At the r2SCAN+D3(BJ) level, Cr_Ge in tetragonal germanium disulfide in P42/nmc, #137 (1 in 8) shows an a-axis lattice constant of 3.486 Å, a lattice parameter c of 10.89 Å, an average bond length at the dopant site (4 nearest neighbors) of 2.182 Å and a lattice volume change on a per-atom basis of -0.467 %.

According to PBEsol, monoclinic PtPd3Ge2 in C2/c, #15 has an a-axis lattice constant of 7.598 Å, a b lattice parameter of 12.76 Å and a lattice parameter c of 5.377 Å.